Co1 Ni1 Pt2 (#166), (112̄0) facet, 6.7 Å film by GGA-PBEsol → work function φ 4.91 eV
Ir4 Ru1 Y5 (#123), (1 0 1) facet, 13.3 Å film by GAM → work function φ 3.33 eV
Ag5Cu4 (P31m), Cd substituting for Ag (next to 8 Ag and 4 Cu), 20% Cd by optB88-vdW → density of states N(E) averaged over approximately EF ± 0.4 eV 0.276 states/eV per atom
Ca5 In1 Si2 (#69), neutral silicon monovacancy (V_Si), 32-atom cell by HSE → density of states N(E) averaged over approximately EF ± 0.4 eV 0.407 states/eV per atom
Co3 Ru3 Ta2 (#115), iridium incorporated on the cobalt sublattice (Ir_Co) (next to 4 Co, 4 Ru and 4 Ta), 1 in 12 by r²SCAN → lattice constant a 3.772 angstrom, cell length c 7.480 angstrom, mean distance between the dopant and its 12 nearest neighbours 2.672 angstrom, change in average atomic volume 1.037 %
Al2 C3 Mg1 Nb6 (#8) by HSE03 → density of states N(E) averaged over approximately EF ± 0.4 eV 0.327 states/eV per atom, formation energy referenced to the R3m phases of MgNb₂C and AlNb₂C -2.092 meV atom⁻¹
Al4 Ir3 Rh1 (#139), (1 0 0) facet, 8.4 Å film by HSE12 → calculated VBM–CBM gap 0.00 eV
Al1 Ga2 In3 Sb6 (#3), neutral interstitial oxygen (Oᵢ), 24-atom cell, from the pure elements by SevenNet-l3i5 (machine-learned potential) → E_form -1.81 eV
Ni1 Pt2 Zn1 (#139), (1 0 0) facet, 3.9 Å film by PBEsol+DMFT → max. long-lived d moment (PM state) 0.503 μB, largest instantaneous d-shell magnetic moment 1.059 μB, quasiparticle mass renormalisation 1.758
Co2Pd (P-62m), (10-10) surface, 15.5 Å film by optPBE-vdW → magnetic moment per atom 1.29 Bohr magnetons per atom
Ba2 La1 O6 Ta1 (#148), neutral antisite lanthanum on the barium sublattice (La_Ba), 30-atom cell by r²SCAN (remark: doubtful) → total spin moment per cell 0.314 μB, maximum local spin moment 0.078 μB
S7 Se1 Zr4 (#8) by PET-OMat-S+D3(BJ) (machine-learned potential) → minimum optical phonon frequency ω_min at the Γ point (imaginary modes negative) 67.04 1/cm
Ag4 Cu3 (#166), neutral silver monovacancy (V_Ag) (next to 9 Ag and 3 Cu), 28-atom cell by TM → density of states N(E) averaged over approximately EF ± 0.4 eV 0.290 states/eV per atom
A15 V₃Pd, silicon incorporated on the palladium sublattice (Si_Pd), 25% Si by LDA → density of states N(E) averaged over approximately EF ± 0.4 eV 0.977 states/eV per atom
Cd5 S6 Zn1 (#6), neutral cadmium monovacancy (V_Cd) (site 2 of 5), 24-atom cell, from the pure elements by GGA-PBEsol (remark: doubtful) → E_form 3.93 eV
Pt1 Si2 (#225), zinc incorporated on the platinum sublattice (Zn_Pt), 1 in 16 by r²SCAN → density of states N(E) averaged over approximately EF ± 0.4 eV 0.310 states/eV per atom
Co1 Ni1 Si1 (#62), (0 0 1) facet, 14.0 Å film by GGA-PBEsol → specific surface energy 2.50 J m⁻²
D019 WIr₃, platinum incorporated on the tungsten sublattice (Pt_W), 1 in 6 by LDA → density of states N(E) averaged over approximately EF ± 0.4 eV 0.704 states/eV per atom
Ge6 Mo1 Zr2 (#21) by GGA-PBEsol → cell volume per atom 16.6 Å³/atom
Cr1 V3 W1 (#12), (0 0 1) facet, 5.8 Å film by r2SCAN+rVV10 → work function φ 3.92 eV
Mg1 Pd1 Y1, film with its surfaces parallel to the (001) planes, about 13 Å thick (on the ordered crystal's own axes), with Lu for the outermost Y by GGA-PBEsol → nearest-neighbor distance averaged over all atoms 2.752 angstrom, geometric thickness (center to center of the outermost atoms) 11.06 angstrom, nearest-neighbour separation between a substitutional atom and the host film 2.744 angstrom
C₄N₂H₁₂Cl (#14) by r²SCAN → E_f -0.30 eV atom⁻¹
Al3 Au4 Sr2 Zn1 (#115) by PET-OMat-S (machine-learned potential) → elastic constant C44 22.13 GPa, Poisson's ratio (Voigt–Reuss–Hill average) 0.390
Ag1 Cu1 S4 Si1 Zn1 (#7) by r²SCAN → hole conductivity effective mass (directional harmonic mean) 0.835 m₀, formation energy referenced to the Pmn21 phases of Cu₂ZnSiS₄ and Ag₂ZnSiS₄ 8.629 meV atom⁻¹
As4 Bi1 Sb3 Sc4 Y4 (#160) by r²SCAN → E_f -1.43 eV atom⁻¹
Cu1 Hf1 Si4 Zr1 (#63), (0 0 1) facet, 3.7 Å film by HISS → density of states N(E) averaged over approximately EF ± 0.2 eV 0.305 states/eV per atom
Mg4Au2Zn (R-3m), Sn substituting for Zn, 1 in 7 by GGA-PBEsol → density of states N(E) averaged over approximately EF ± 0.4 eV 0.308 states/eV per atom
Ga2 Ni5 Si1 (#139), (1 0 0) facet, 3.6 Å film by GGA-PBEsol → work function φ 4.69 eV
Sr3MnN3 (P63/m), (0001) surface, 13.0 Å film by HSE → magnetic moment per atom 0.17 Bohr magnetons per atom
Hf2 Ta3, film with its surfaces parallel to the (001) planes, about 9 Å thick ({433} on the underlying cubic axes), with Sc for the outermost Hf by GGA-PBEsol → nearest-neighbor distance averaged over all atoms 2.740 angstrom, geometric thickness (center to center of the outermost atoms) 8.165 angstrom, nearest-neighbour separation between a substitutional atom and the host film 2.883 angstrom
Ir1 O6 Rh1 Sr1 (#149) by TPSS → density of states N(E) averaged over approximately EF ± 0.4 eV 0.608 states/eV per atom, spin polarisation in the vicinity of the Fermi level 13.59 %, maximum local spin moment 0.820 μB
Co2 Ni2 Ru1 (#12) by r²SCAN → density of states N(E) averaged over approximately EF ± 0.2 eV 1.016 states/eV per atom, spin polarisation in the vicinity of the Fermi level -46.75 %, maximum local spin moment 1.985 μB